{"compound": "single-silanol-terminated (101) surface of α-cristobalite SiO2 with a hydroxyl density of 4.9 nm⁻²", "system": "etch step (*O)3Si(OCH3) + HF(g) + H2O(g) → (*O)2SiF(OCH3) + *OH + H2O(g) (HF breaking the Si-O back bond, with H2O as the proton's relay), 1.63 nm² slab model", "method": "r²SCAN+rVV10", "remark": "not checked against measurements", "co-adsorption energy of the two reactant molecules (negative if bound) [eV]": -1.42, "reaction energy from separated reactants to separated products [eV]": 0.23, "reaction energy ΔE at the most favourable site found (isolated reactants to isolated products) [eV]": -0.51}